Simulation summary

wurtzite BP, gap: HSE06, wavelength: 589, thickness: 500
functional: r2SCAN with independent particles and HSE06's gap, at long wavelengths
long-wavelength refractive index (IPA): 2.83
IPA birefringence Δn(0) in the static limit: 0.066
measured: BP (F-43m): refractive index 3 (at 632.8 nm, 298 K, Brewster angle)

trigonal Cs1 Ir2 Ni1 Te6 (space group P3̄1m)
functional: r2SCAN+rVV10
incompressibility: 26 GPa

tetragonal Ba1 Br2 Ca1 H4 Sr1 (space group P4/nmm)
functional: hybrid DFT (HSE06)
computed bandgap energy: 2.55 eV

tetragonal ordered RhIn₀.₅Al₀.₅ (001) (space group P4/mmm)
functional: r2SCAN+rVV10
electron work function: 3.95 eV

tetragonal Ag1 H3 Zr2 (space group P4/mmm)
functional: DFT (r2SCAN)
remark: the magnetic order is undecided
largest atom-resolved magnetic moment: 0.44 μB
magnetization: 0.03 T
magnitude of the spin polarisation of the Fermi-level density of states: 8 %
FM stabilisation energy against the most favourable competing order: 4 meV per magnetic atom

tetragonal Ge8 Mo7 Si8 Tc1 (space group I4mm)
functional: DFT (r2SCAN)
incompressibility: 194 GPa

triclinic Al21 La1 Na2 Ni1 O35 (space group P1̄)
functional: DFT (r2SCAN)
largest atom-resolved magnetic moment: 1.63 μB
magnetization: 0.00 T
FM stabilisation energy against the most favourable competing order: -2 meV per magnetic atom

trigonal Cu1 Ga2 Si3 Th2 (space group P3m1)
functional: DFT (r2SCAN)
formation energy per atom: -0.46 eV per atom